DFT (PBEsol) predicts that BaCaO4Ti [I4mm] (biaxially strained by -0.8% in the (100) plane) has a volume of 13.7 Å³/atom.